Calculated properties

## TiOBr [Pmmn]
r²SCAN+D4 results
spin moment of Ti: 0.66 μB